compound & space group & system & method & result \\
\hline
S1 Se1 Sn1 & Pmn21 & - & HSE06+D3 & lattice constant a 3.735 Å; lattice constant b 6.451 Å; lattice constant c 12.49 Å; density 5.068 g/cm³; mean distance to the nearest neighbour 2.601 Å \\
Br1 Cl4 In1 K4 & Cm & (001) plane strained biaxially by +2.4% & DFT (r2SCAN) & lattice constant a 14.58 Å; lattice constant b 6.527 Å; lattice constant c 10.19 Å; density 2.456 g/cm³; mean distance to the nearest neighbour 3.151 Å; shortest distance from In to its first shell of neighbours 3.183 Å \\
EuCo4P3 & P4/mmm & +1% biaxial strain in the (001) plane & DFT (PBEsol) & lattice constant a 3.679 Å; lattice constant c 7.838 Å; density 7.522 g/cm³; mean distance to the nearest neighbour 2.284 Å; shortest distance from Co to its first shell of neighbours 2.173 Å; longest distance from Co to its first shell of neighbours 2.239 Å \\
ordered PbS0.25Te0.75 & R-3m & (0001) plane strained biaxially by +3% & DFT (r2SCAN) & lattice constant a 4.658 Å; lattice constant c 85.66 Å; density 7.698 g/cm³; mean distance to the nearest neighbour 3.215 Å; shortest distance from Te to its first shell of neighbours 3.276 Å; longest distance from Te to its first shell of neighbours 3.287 Å \\